DFT results

P on O's site in monoclinic HfO2 (P21/c) (on the 4e site with 3 Hf + 1 O neighbours at a mean 2.19 Å) was studied in DD-RSH-CAM, where its shortest P–Hf bond length, q = -3 equals 2.38 Å and its magnitude of the P displacement from its lattice site for defect charge -3 equals 1.29 Å.